Calculated properties

CaMgF4 [Cmmm, #65]
functional: GW (G0W0@PBE)
calculated minimum direct energy gap: 10.53 eV